Computed values

Crystal, Space group, Case, Functional, Remark, Result
orthorhombic copper germanium selenide, Imm2, "phosphorus-on-selenium substitution (next to 3 Cu and 1 Ge), 1 in every 15 substituted", HSE06, -, mean density of states in a window of roughly ±0.4 eV centred on EF 0.122 states/eV per atom
Ba2SrAg2, P4/mbm, "neutral barium antisite on the strontium site, 30-atom supercell", optB88-vdW, -, mean density of states in a window of roughly ±0.4 eV centred on EF 0.793 states/eV per atom
Co5Se8, I-4m2, "neutral Se vacancy (3-fold site), 26-atom cell", HSE06, -, mean density of states in a window of roughly ±0.4 eV centred on EF 0.272 states/eV per atom
D022 NbAl3, I4/mmm, -, LDA, -, mean density of states in a window of roughly ±0.4 eV centred on EF 0.184 states/eV per atom
Hf6Ta2C5N3, Pm, "neutral missing nitrogen atom (site 2 of 3), 32-atom supercell", HSE06, -, mean density of states in a window of roughly ±0.4 eV centred on EF 0.224 states/eV per atom
Co5Pd4Ni, P3m1, "platinum-on-cobalt substitution (site 3 of 5), 20% Pt doping", BEEF-vdW, -, mean density of states in a window of roughly ±0.4 eV centred on EF 1.112 states/eV per atom; spin polarisation in the vicinity of the Fermi level -65.21 %; M_tot per cell 9.599 Bohr magnetons; maximum local spin moment 1.985 Bohr magnetons
Co5NiB2, Pmn2_1, -, GGA-PBEsol, -, mean density of states in a window of roughly ±0.4 eV centred on EF 1.023 states/eV per atom; spin polarisation in the vicinity of the Fermi level -54.43 %; maximum local spin moment 1.204 Bohr magnetons
TaRuRhNi, Pmmm, "iron-on-ruthenium substitution, 1 in every 8 substituted", r²SCAN, -, mean density of states in a window of roughly ±0.4 eV centred on EF 0.687 states/eV per atom; spin polarisation in the vicinity of the Fermi level 2.08 %; M_tot per cell 5.261 Bohr magnetons; maximum local spin moment 2.817 Bohr magnetons
copper germanide, P6_3/mmc, -, LDA, -, mean density of states in a window of roughly ±0.4 eV centred on EF 0.269 states/eV per atom
NbW2MoCo8, P-4m2, "Bi substituting for W, 1 in 4", GGA-PBEsol, -, mean density of states in a window of roughly ±0.4 eV centred on EF 1.497 states/eV per atom; spin polarisation in the vicinity of the Fermi level -4.35 %; maximum local spin moment 0.149 Bohr magnetons
ordered LuSe0.75S0.25, Pm-3m, -, GGA-PBEsol, -, mean density of states in a window of roughly ±0.4 eV centred on EF 0.415 states/eV per atom; ω_max(Γ) of the simulation cell 239.5 cm⁻¹; mixing energy relative to LuS and LuSe in the Fm-3m structure 20.81 meV atom⁻¹
ZrPdAg, P63/mmc, "neutral Ag-on-Pd antisite, 36-atom cell", mBEEF, -, mean density of states in a window of roughly ±0.4 eV centred on EF 0.683 states/eV per atom
4Hb-tantalum diselenide, P6_3/mmc, "nickel-on-tantalum substitution (site 2 of 2), 1 in every 12 substituted", GGA-PBEsol, -, mean density of states in a window of roughly ±0.4 eV centred on EF 0.607 states/eV per atom; maximum local spin moment 0.000 Bohr magnetons
VW4Ge2Si8, Fmm2, -, GGA-PBEsol, -, mean density of states in a window of roughly ±0.4 eV centred on EF 0.244 states/eV per atom
Al3Ga3As2Sb4, C222, -, MVS, -, mean density of states in a window of roughly ±0.4 eV centred on EF 0.317 states/eV per atom
Ta8Ag3Au, P1, -, HSE12s, -, mean density of states in a window of roughly ±0.4 eV centred on EF 0.668 states/eV per atom
NbPd14Au, P4/mmm, "neutral gold antisite on the palladium site (site 2 of 5), 32-atom supercell", r²SCAN, -, mean density of states in a window of roughly ±0.4 eV centred on EF 0.985 states/eV per atom
Sc3SnO, Pm-3m, -, HSE03, -, mean density of states in a window of roughly ±0.4 eV centred on EF 0.832 states/eV per atom
LaZnGa3, I4mm, "neutral zinc interstitial, 25-atom supercell", r²SCAN, -, mean density of states in a window of roughly ±0.4 eV centred on EF 0.290 states/eV per atom
TiRh2Ni, P4/mmm, "copper-on-nickel substitution, 1 in every 8 substituted", GGA-PBEsol, -, mean density of states in a window of roughly ±0.4 eV centred on EF 0.875 states/eV per atom
ZrGe, C2/c, -, GGA-PBEsol, -, mean density of states in a window of roughly ±0.4 eV centred on EF 0.367 states/eV per atom
InB2P2As, P3m1, "antimony-on-arsenic substitution, 1 in every 4 substituted", LDA, -, mean density of states in a window of roughly ±0.4 eV centred on EF 0.167 states/eV per atom
CoNi4Si10, C2/m, "germanium-on-silicon substitution (site 1 of 5), 1 in every 30 substituted", r²SCAN+SOC, -, mean density of states in a window of roughly ±0.4 eV centred on EF 0.205 states/eV per atom
TaMo2S6, -, "neutral missing molybdenum atom (site 1 of 2) in a sheet, 27-atom supercell", HSE06, -, mean density of states in a window of roughly ±0.4 eV centred on EF 0.344 states/eV per atom
CaRuBN, P4/nmm, "iridium-on-ruthenium substitution, 12.5% Ir doping", LDA, -, mean density of states in a window of roughly ±0.4 eV centred on EF 0.514 states/eV per atom
PdTl2F5, P4/mmm, -, SCAN+rVV10, "doubtful: the k-mesh, or the interpolation on it, may be too coarse", mean density of states in a window of roughly ±0.4 eV centred on EF 0.096 states/eV per atom
Ag3SnSe3, R-3, "neutral selenium antisite on the tin site, 28-atom supercell", vdW-DF, -, mean density of states in a window of roughly ±0.4 eV centred on EF 0.284 states/eV per atom
Hf3TaAl2C2, P3m1, "neutral missing hafnium atom (site 1 of 3), 32-atom supercell", GGA-PBEsol, -, mean density of states in a window of roughly ±0.4 eV centred on EF 0.381 states/eV per atom
ordered Hf0.5Zr0.5Zn2, F-43m, "aluminum-on-zinc substitution, 1 in every 16 substituted", r²SCAN+SOC, -, mean density of states in a window of roughly ±0.4 eV centred on EF 0.888 states/eV per atom
CaZn4Si3, P4/mmm, "neutral silicon interstitial, 32-atom supercell", r²SCAN, -, mean density of states in a window of roughly ±0.4 eV centred on EF 0.205 states/eV per atom
Mg7InSn2, I4/mmm, "Bi substituting for Sn, 10% Bi", r²SCAN, -, mean density of states in a window of roughly ±0.4 eV centred on EF 0.242 states/eV per atom
TiNiAl5, Cm, -, LDA, -, mean density of states in a window of roughly ±0.4 eV centred on EF 0.534 states/eV per atom